TiSi (Pnma), nitrogen trapped by the titanium vacancy, N next to 2 Si and 3 Ti, including the vacancy's formation, N taken from NH3 with release of H2, removed Ti referred to the pure element
functional: r2SCAN meta-GGA
remark: not checked against measurements
solution energy E_sol excluding zero-point energy: 4.28 eV
ZPE-corrected solution energy: 3.84 eV

densified SiO2 glass, one HCl molecule, at one cell's lowest site, centred 2.38 Å from the nearest atom of the undisturbed glass, closest contact H to O 1.89 Å
functional: r²SCAN+rVV10
remark: not checked against measurements; the glass is a bond-switching model; for the intact gas, which may also react with the glass
insertion energy (from the gas phase, negative when bound): 0.24 eV
vibrational zero-point contribution to the solution energy E_sol: 0.07 eV

HfN (Fm-3m), Ti on Hf's site, rich limits set by the pure elements or spontaneous vacancies, ignoring other compounds
functional: optB86b-vdW on r²SCAN geometries
remark: not checked against measurements
solution energy of Ti under Hf-rich conditions, relative to bulk Ti: -0.29 eV
solution energy of Ti under N-rich conditions, relative to bulk Ti: -1.95 eV

low-k organosilicate glass (SiCOH) with a 1:3 CH3:Si ratio (Si30C10O55H30 supercell), one Xe atom, at one cell's lowest site, centred 2.72 Å from the nearest atom of the undisturbed glass, closest contact Xe to H 3.14 Å
functional: rev-vdW-DF2 on r²SCAN+rVV10 geometries
remark: not checked against measurements; the glass is a bond-switching model
insertion energy (from the gas phase, negative when bound): -0.24 eV

interstitially incorporated Ge in amorphous SiO2, charge +2, Fermi level at mid-gap, mean over cells' lowest sites
functional: r²SCAN+rVV10 on r²SCAN geometries
remark: not checked against measurements; a learned potential made the glass
dissolution energy relative to bulk Ge: 3.65 eV
solution energy relative to an isolated Ge atom: -0.41 eV

Mo interstitial in hydrogenated amorphous silicon nitride (a-SiN:H, 20 at.% H), charge +2, Fermi level at mid-gap, mean over cells' lowest sites
functional: PBEsol on r²SCAN geometries
remark: not checked against measurements; the glass is a bond-switching model; the glass settled further in some cells; this method may prefer other sites
dissolution energy relative to bulk Mo: 4.31 eV
solution energy relative to an isolated Mo atom: -2.80 eV

interstitially incorporated Ru in amorphous Pd80Si20, relaxed from the largest voids, mean over sites
functional: PBEsol on r²SCAN geometries
remark: not checked against measurements; a learned potential made the glass
dissolution energy relative to bulk Ru: 1.57 eV

organosilicate glass (SiCOH) with 25% of its bridges as Si-CH2-Si (Si32C16O48H32 model), one H2 molecule, at one cell's lowest site, centred 2.84 Å from the nearest atom of the undisturbed glass, closest contact H to H 2.79 Å
functional: PBE0-D3(BJ) on r²SCAN+rVV10 geometries
remark: not checked against measurements; the glass is a bond-switching model
insertion energy (from the gas phase, negative when bound): -0.12 eV

interstitially incorporated Y in amorphous InGaZnO4, charge +3, Fermi level at mid-gap, mean over cells' lowest sites
functional: HSE06 on r²SCAN geometries
remark: not checked against measurements; a learned potential made the glass
solution energy relative to an isolated Y atom: -12.90 eV

added Zn atom in organosilicate glass (SiCOH), methyl-to-silicon ratio 2:3, charge +2, Fermi level at mid-gap, mean over cells' lowest sites
functional: PBEsol on r²SCAN geometries
remark: not checked against measurements; the glass is a bond-switching model
dissolution energy relative to bulk Zn: 3.54 eV
solution energy relative to an isolated Zn atom: 1.96 eV

interstitial Na in fluorinated silica glass (SiOF) containing 7% F, charge +1, Fermi level at mid-gap, mean over cells' lowest sites
functional: r²SCAN+rVV10 on r²SCAN geometries
remark: not checked against measurements; the glass is a bond-switching model
dissolution energy relative to bulk Na: -2.03 eV
solution energy relative to an isolated Na atom: -3.17 eV

TiAlN2 (I41/amd), Zn on Al's site, an ordered alloy
functional: PBEsol on r²SCAN geometries
remark: not checked against measurements
defect formation energy of dissolved Zn, chemical potentials fixed by bulk Zn and bulk Al: 2.48 eV

CoSi2 (Fm-3m), Mg on Si's site, rich limits set by the pure elements or spontaneous vacancies, ignoring other compounds
functional: RPBE on r²SCAN geometries
remark: not checked against measurements
solution energy of Mg under Co-rich conditions, relative to bulk Mg: 0.74 eV
solution energy of Mg under Si-rich conditions, relative to bulk Mg: 1.36 eV

NbN (P-6m2), Co-for-Nb substitution (Co_Nb)
functional: PBEsol on r²SCAN geometries
remark: not checked against measurements
defect formation energy of dissolved Co, chemical potentials fixed by bulk Co and bulk Nb: 3.52 eV

single Ru interstitial in amorphous SiO2 containing one OH group for every six Si atoms, charge +1, Fermi level at mid-gap, mean over cells' lowest sites
functional: DD-PBE0 on r²SCAN geometries
remark: not checked against measurements; the glass is a bond-switching model; this method may prefer other sites
solution energy relative to an isolated Ru atom: -2.13 eV

hydrogenated a-SiCN containing 21 atom % H (Si46N32C26H28 supercell), one H2 molecule, at one cell's lowest site, centred 2.42 Å from the nearest atom of the undisturbed glass, closest contact H to H 2.38 Å
functional: r²SCAN+rVV10
remark: not checked against measurements; the glass is a bond-switching model; for the intact gas, which may also react with the glass
insertion energy (from the gas phase, negative when bound): -0.15 eV
vibrational zero-point contribution to the solution energy E_sol: 0.05 eV

hydrogenated amorphous silicon carbonitride (SiCN:H) with 39% H (modelled as Si36N22C28H54), one CO2 molecule, at one cell's lowest site, centred 2.77 Å from the nearest atom of the undisturbed glass, closest contact O to H 2.52 Å
functional: rev-vdW-DF2 on r²SCAN+rVV10 geometries
remark: not checked against measurements; the glass is a bond-switching model; for the intact gas, which may also react with the glass
insertion energy (from the gas phase, negative when bound): -0.42 eV

W2C (P-31m), Si-for-C substitution (Si_C), the lowest of the inequivalent sites, rich limits set by the pure elements or spontaneous vacancies, ignoring other compounds
functional: optB86b-vdW on r²SCAN geometries
remark: not checked against measurements
solution energy of Si under W-rich conditions, relative to bulk Si: 3.32 eV
solution energy of Si under C-rich conditions, relative to bulk Si: 3.48 eV

an extra In atom in organosilicate glass (SiCOH) with two methyl groups to three Si, charge 0, mean over cells' lowest sites
functional: HSE06 on r²SCAN geometries
remark: not checked against measurements; the glass is a bond-switching model
solution energy relative to an isolated In atom: 0.01 eV

TiAl3 (I4/mmm), Zr-for-Ti substitution (Zr_Ti)
functional: PBEsol on r²SCAN geometries
remark: not checked against measurements
defect formation energy of dissolved Zr, chemical potentials fixed by bulk Zr and bulk Ti: -0.12 eV

WN (Pm-3m), Ni-for-W substitution (Ni_W)
functional: PBEsol on r²SCAN geometries
remark: not checked against measurements
defect formation energy of dissolved Ni, chemical potentials fixed by bulk Ni and bulk W: 2.58 eV

interstitially incorporated Cd in amorphous Al2O3, charge 0, mean over cells' lowest sites
functional: DD-PBE0 on r²SCAN geometries
remark: not checked against measurements; a learned potential made the glass
solution energy relative to an isolated Cd atom: 1.42 eV

amorphous Si2N2O, one H2 molecule, at one cell's lowest site, centred 2.7 Å from the nearest atom of the undisturbed glass, closest contact H to N 2.36 Å
functional: r²SCAN on r²SCAN+rVV10 geometries
remark: not checked against measurements; a learned potential made the glass
insertion energy (from the gas phase, negative when bound): 0.05 eV

TaN (P-62m), F trapped at a vacancy of Ta, the lowest of the inequivalent Ta sites, F next to 3 Ta and 6 N, including the vacancy's formation, F taken from HF with release of H2, removed Ta referred to the pure element
functional: r²SCAN+rVV10 on rescaled r²SCAN geometries
remark: not checked against measurements
solution energy E_sol excluding zero-point energy: 3.02 eV
energy of solution corrected for zero-point vibrations using r2SCAN frequencies: 3.00 eV

interstitial La in H-free amorphous SiOC at 9% C, charge +3, Fermi level at mid-gap, mean over cells' lowest sites
functional: r²SCAN+rVV10 on r²SCAN geometries
remark: not checked against measurements; the glass is a bond-switching model
dissolution energy relative to bulk La: -0.52 eV
solution energy relative to an isolated La atom: -4.74 eV

TiSi2 (Fddd), Ag interstitial (Ag_i)
functional: r2SCAN meta-GGA
remark: not checked against measurements
dissolution energy of Ag, referenced to bulk Ag: 4.23 eV

a-TiSi2O6, one H2 molecule, at one cell's lowest site, centred 3.13 Å from the nearest atom of the undisturbed glass, closest contact H to O 2.84 Å
functional: PBE0-D3(BJ) on r²SCAN+rVV10 geometries
remark: not checked against measurements; a learned potential made the glass
insertion energy (from the gas phase, negative when bound): -0.17 eV

NbC (Fm-3m), Co-for-Nb substitution (Co_Nb)
functional: RPBE on r²SCAN geometries
remark: not checked against measurements; the ideal crystal is unstable in this method
defect formation energy of dissolved Co, chemical potentials fixed by bulk Co and bulk Nb: 3.58 eV

amorphous silicon oxycarbide with 9% C and no H (modelled as Si42C10O64), one CO molecule, at one cell's lowest site, centred 3.19 Å from the nearest atom of the undisturbed glass, closest contact C to O 3.03 Å
functional: PBE0-D3(BJ) on r²SCAN+rVV10 geometries
remark: not checked against measurements; the glass is a bond-switching model; for the intact gas, which may also react with the glass
insertion energy (from the gas phase, negative when bound): -0.36 eV

WSi2 (I4/mmm), Ti-for-Si substitution (Ti_Si)
functional: r2SCAN meta-GGA
remark: not checked against measurements; may not be converged with the cell's size
defect formation energy of dissolved Ti, chemical potentials fixed by bulk Ti and bulk Si: 0.89 eV

interstitially incorporated Ru in amorphous W2C, relaxed from the largest voids, mean over sites
functional: r2SCAN meta-GGA
remark: not checked against measurements; a learned potential made the glass; the glass settled further at some sites
dissolution energy relative to bulk Ru: 0.56 eV

interstitially incorporated Ag in amorphous SiO2, charge +2, Fermi level at mid-gap, mean over cells' lowest sites
functional: PBEsol on r²SCAN geometries
remark: not checked against measurements; a learned potential made the glass; charge or spin leaves the guest in some cells; an electronic state is unsure
dissolution energy relative to bulk Ag: 5.67 eV
solution energy relative to an isolated Ag atom: 2.59 eV